Simulation summary

With DFT (r2SCAN), we obtain for 4H-SiC (P63mc) doped with beryllium to 3.0×10²¹ cm⁻³ (6.25% of the silicon sites) (periodic array of neutral dopants, hexagonal site next to 4 C, undoped r2SCAN lattice, site symmetry 3m) (remark: not checked against measurements; another form is close in energy, and other methods may prefer it) a mean bond distance between the beryllium atom and its first neighbours of 1.927 angstrom, a shortest bond length around Be of 1.773 angstrom, a largest distance from Be to a nearest neighbor of 1.978 angstrom, a Be off-center displacement of 0.12 angstrom, a magnetic moment per impurity atom of 0.46 Bohr magnetons and an average first-shell distance around the replaced atom in the undoped lattice of 1.888 angstrom.